formula  space group  case  functional  remark  result
bare tungsten(110)  -  MoOCl4 adsorbed on a full inhibitor layer of pyridine (bound by pyridine → C5H4N* + ½ H2; 4.7 per nm²), A = 1.48 nm² per cell  rev-vdW-DF2//r²SCAN+rVV10  not checked against measurements; the adsorbed precursor is ionized, so this holds only at about one per cell  energy change on adsorption of the intact molecule (negative if bound) -2.15 eV
ruthenium aluminide (RuAl)  Pm-3m  Hf on Al's site at the antiphase boundary on (112), fault vector 1/2[11-1], slid laterally off the ideal configuration  r2SCAN  not checked against measurements  ΔE_seg (site adjacent to the fault plane, nearest position, negative = segregation favored) 0.222 eV; segregation energy at the lowest-energy site near the fault (negative = bound) 0.099 eV
a free-standing (001) film of 6 cation layers cut from β (C2/m) Ga2O3  -  indexed on a 12.2 × 3.0 × 5.8 Å cell, 2×1 cell, with 2 HCl taken up on each face per 37 Å² cell  r²SCAN on r²SCAN+rVV10 geometries  not checked against measurements; sensitive to the arrangement of H  absolute value of the vacuum-level discontinuity across the film 0.00 eV
charge-compensated Y/Sc co-doped polar orthorhombic ZrO2 (Pca2_1) with Y on 3.12% and Sc on 3.12% of cation sites and vacancies on 1.56% of O sites  -  stress-free, Zr30YScO63 SQS supercell, one configuration  r2SCAN  not checked against measurements  mean high-frequency relative permittivity 4.96
bare TiN(100) following fluorine adsorption, 8.4 × 10¹⁴ cm⁻² F added  -  removal of one surface atom as NF3(g), surface area of 0.71 nm² per cell  RPBE//r²SCAN+rVV10  not checked against measurements; an upper bound  removal energy at the easiest site found, with any ligands taken from the surface 11.48 eV
Cl-passivated Si(100)-2×1 with each dimer atom bonded to one Cl  -  reaction Cl* + Si2H6 → H* + SiH2(SiH3)Cl, 10 Pa gas pressure, 1.18 nm² cell  transition-state theory on HSE06-D3(BJ)//r²SCAN+rVV10  r2SCAN+rVV10 missed its lab check on sticking probabilities; a lower, reacted state exists  Arrhenius activation energy of the reaction from the adsorbed state at 250 °C 1.51 eV; log10[k(250 °C)/s⁻¹] for the adsorbed precursor state reacting -3.4; common logarithm of the rate coefficient for the reverse process (per second) at 250 °C 0.1; log10 of the probability of reaction per gas-surface collision at 250 °C -16.3
clean (111) surface of rhodium  -  In atom (in CH3In; bonded to C, and to 3 Rh of the surface) of reacted InMe3 (split into CH3In (on Rh) and 2 × CH3 (on Rh)), surface concentration Γ = 1.01 nm⁻²  r²SCAN ΔSCF on r²SCAN+rVV10 geometries  its lab check passed, but had no case like this; its calibration, in a metal, may not carry over; other products may be lower  Fermi-referenced In 3d5/2 XPS binding energy calibrated to a single measured peak 443.67 eV
rhodium silicide (RhSi)  Pnma  randomly placed Rh vacancies, 12% of Rh sites, equivalent to 6.0 per 100 total lattice sites, no thermal vibrations, isotropic average  PBEsol + Kubo-Greenwood  not checked against measurements; the true value may be far higher, owing to localization; the host has few or slow carriers, so it may be off severalfold  residual resistivity ρ0 317 uOhm cm; residual electrical resistivity normalized by defect concentration 53 μΩ cm per % of sites